DFT results

monolayer ZrS2 on a polar monolayer of α-In2Se3-type Al2Se3, 1×1 on 1×1 cells, the polar layer strained to fit, as the polar layer's dipole switches from away from ZrS2 to toward it; r2SCAN+rVV10 (remark: not checked against measurements; rough, as the gap is nearly or fully closed); change in total energy per unit area -0.34 meV/Å²; change in the electrostatic potential jump across the slab (upper minus lower vacuum) 3.418 V; change in valence band offset (ZrS2 VBM minus polar-layer VBM) -1.420 eV; Δ[E_CBM(ZrS2) − E_CBM(polar layer)] -1.458 eV; variation of the average electric potential at the ZrS2 atomic positions, measured from the corresponding polar-layer average 1.448 V
monolayer GaSe-type AlTe on a polar monolayer of α-In2Se3-type In2S3, 1×1 on 1×1 cells, the polar layer strained to fit, as the polar layer's dipole switches from away from GaSe-type AlTe to toward it; r2SCAN+rVV10 (remark: not checked against measurements; rough, as the gap is nearly or fully closed); change in total energy per unit area 2.06 meV/Å²; change in the electrostatic potential jump across the slab (upper minus lower vacuum) 2.492 V; change in the mean electrostatic potential at GaSe-type AlTe's atoms relative to the polar layer's 1.070 V